In₂Ga₄O₉ (P-3c1, no. 165) was studied in r2SCAN meta-GGA, where its density equals 6.80 g/cm³, its energy above competing phases equals 51 meV/atom and its cohesive energy equals 4.74 eV/atom.
Ti4CoBi2 (I4/mcm) was studied in r2SCAN+rVV10, where its density equals 8.30 g/cm³, its energy above competing phases equals -37 meV/atom, its cohesive energy equals 4.59 eV/atom and its states at Fermi level equals 0.52 per eV per atom.
Within r2SCAN meta-GGA, pyrochlore dysprosium stannate is found to have a density of 8.00 g/cm³ and an energy above competing phases of -71 meV/atom.
Within r2SCAN meta-GGA, tetragonal barium acetylide is found to have a density of 3.86 g/cm³, an energy above competing phases of 51 meV/atom and a cohesive energy of 5.84 eV/atom. As measured, BaC2 (I4/mmm) has a density of 3.9 g/cm³ (X-ray density).
Within rev-vdW-DF2, ScAlTe3 (Cmc21) is found to have a density of 4.85 g/cm³ and an energy above competing phases of 5 meV/atom.
Within r2SCAN meta-GGA, Ba3InN (Pm-3m) is found to have a density of 5.12 g/cm³, an energy above competing phases of 86 meV/atom, a cohesive energy of 3.18 eV/atom and a states at Fermi level of 0.67 per eV per atom.
Within r2SCAN+U, Gd₃CuO₆ (Cmc2₁, no. 36) is found to have a density of 7.60 g/cm³ and an energy above competing phases of 88 meV/atom.
Ba2Nd2Fe4O11 (Cmmm) was studied in HSE06 hybrid DFT, where its density equals 6.63 g/cm³ and its energy above competing phases equals 9 meV/atom.
Zr₄Cd₂O (C2/m, no. 12) was studied in r2SCAN meta-GGA, where its density equals 7.40 g/cm³, its energy above competing phases equals 53 meV/atom, its cohesive energy equals 4.84 eV/atom and its states at Fermi level equals 0.78 per eV per atom.
Within r2SCAN meta-GGA, Sm₅Tl₂ (C2/c, no. 15) is found to have a density of 9.08 g/cm³ and a states at Fermi level of 0.99 per eV per atom.
Within r2SCAN+rVV10, Hf₂ZrN₂ (R-3m, no. 166) is found to have a density of 11.32 g/cm³, an energy above competing phases of -2 meV/atom, a cohesive energy of 7.47 eV/atom and a states at Fermi level of 0.27 per eV per atom.
CaZn₄Te₅ (P3m1, no. 156) was studied in r2SCAN+rVV10, where its density equals 5.09 g/cm³, its energy above competing phases equals 123 meV/atom and its cohesive energy equals 2.84 eV/atom.